Computed values

Formula  Space group  Case  Method  Result
Ca<sub>2</sub>CuRh<sub>3</sub>O<sub>8</sub>  Cm  T = 300 K  r2SCAN meta-GGA  phonon thermal conductivity in the a direction inside one 100 nm grain 6.0 W/m-K; grain-interior phonon thermal conductivity parallel to b at 100 nm grain size 7.1 W/m-K; lattice thermal conductivity κ<sub>L</sub> of an individual 100 nm crystallite along the c axis 4.9 W/m-K
CdZn<sub>2</sub>Se<sub>3</sub>  Cc  -  r²SCAN+rVV10  largest phonon frequency in the Brillouin zone 243 cm^-1; frequency of the highest longitudinal optical (LO) mode at the Γ point 243 cm^-1; ⟨ω<sub>ph</sub>⟩ 145 cm^-1; θ<sub>D</sub> (from mean phonon frequency) 278 K; width of the largest phonon bandgap 0 cm^-1; zero-point energy (ZPE) 26.9 meV per atom
Cu<sub>3</sub>NbTe<sub>2</sub>Se<sub>2</sub>  Cmm2  -  r²SCAN+rVV10  Te a-axis RMS displacement at 298 K 0.091 angstrom; rms displacement of Te along the b axis at 298 K 0.107 angstrom; u<sub>rms</sub> of Te along c at 298 K 0.102 angstrom; Se a-axis RMS displacement at 298 K 0.105 angstrom; rms displacement of Se along the b axis at 298 K 0.096 angstrom; u<sub>rms</sub> of Se along c at 298 K 0.100 angstrom
β-Li<sub>3</sub>TaO<sub>4</sub>  -  T = 300 K  r2SCAN meta-GGA  median mean free path of heat-carrying phonons 28 nm; v<sub>median</sub> of heat-carrying phonons 3.3 km/s; median heat-carrier lifetime 8.0 ps